DFT results

With HSE06 hybrid DFT, we obtain for Na4TiTeSe3 (P21) a calculated least direct gap of 2.46 eV and a calculated band gap with spin-orbit coupling of 2.43 eV. With r2SCAN meta-GGA, we obtain for the (011) surface of CoNiSi2 (P21/m) (no spin) a work function of 4.5 eV. With DFT (PBEsol), we obtain for a (0001) slab of TlPa3O8 (R-3m) (remark: may be polar) a surface energy of 1.0 J/m². Calculations on interstitial H in hexagonal Mn5Si3 (P63/mcm) with r2SCAN meta-GGA yield a binding energy of one added H atom of -0.02 eV and a volume that one added H atom takes up of 1.5 Å³. With r2SCAN meta-GGA, we obtain for Ba4CrGeS8 (Pmc21) a density of 4.07 g/cm³, an energy above competing phases of 24 meV/atom and a cohesive energy of 4.53 eV/atom. With r2SCAN meta-GGA, we obtain for Ba4Nd2Cu5TaO14 (Pmm2) a density of 6.98 g/cm³, an energy above competing phases of 42 meV/atom and a states at Fermi level of 0.12 per eV per atom. Calculations on TiSn2O6 (P-421m) with HSE06 hybrid DFT yield a volume of 11 Å³ per atom. Calculations on a (20-3) slab of Hf5O2N5 (C2/m) with r2SCAN meta-GGA yield a work function of 4.1 eV. With HSE06 hybrid DFT, we obtain for LaTh3CN3 (Pm-3m) a volume of 18 Å³ per atom. With r2SCAN meta-GGA, we obtain for a (001) slab of Ir4Cu2Ga9 (P-4c2) a surface energy of 1.5 J/m². With r2SCAN meta-GGA, we obtain for Ni11Ru11Al20Te2 (P-4m2) an energy of formation of -0.6 eV per atom. With r2SCAN meta-GGA, we obtain for hydrogen at an interstitial site (H_i) in MgHfAs2 (I41/amd) a binding energy of one added H atom of -1.07 eV, a volume that one added H atom takes up of 1.4 Å³ and a change of the cell's net moment with one H atom added of 0.00 μB. Calculations on PoO2 (Pbca) (element: O) with r2SCAN meta-GGA yield an energy of a vacancy of O in a face of 2.72 eV. Calculations on Sr2Hf7C7O2 (I4/mmm) with r2SCAN meta-GGA yield a bulk modulus of 136 GPa. With r2SCAN+U, we obtain for LaMoO3 (Pnma) a net moment of 0.0 μB per atom. With r2SCAN+rVV10, we obtain for a (001) slab of Ag3SbTe4 (C2/m) a surface energy of 0.5 J/m².